Computed values

Mo2VGaO6 (space group R-3)
functional: r2SCAN+U
remark: the magnetic order is undecided
site magnetic moment (max.): 1.68 μB
saturation magnetization: 0.00 T
energy change from FM to the most stable non-FM ordering: -212 meV per magnetic atom

BaLaV<sub>2</sub>O<sub>6</sub> (space group P4/mmm, tetragonal)
functional: r2SCAN meta-GGA
site magnetic moment (max.): 1.10 μB
saturation magnetization: 0.00 T
absolute value of the spin polarization at E<sub>F</sub>: 0.0 %

LiMg<sub>5</sub>Co<sub>2</sub>O<sub>8</sub> (space group Immm, orthorhombic)
functional: r2SCAN+U
ρ: 4.24 g/cc

B2 MnZn (space group Pm-3m), double counting: following, kelvin: 600
functional: PBEsol+DMFT at 600 K, paramagnetic
gap in the paramagnetic DMFT spectral function: 0.0 eV
max. long-lived local moment m<sub>z</sub> (DMFT, PM phase): 3.4 μB
maximum DMFT instantaneous local moment √⟨m_z²⟩: 3.57 μB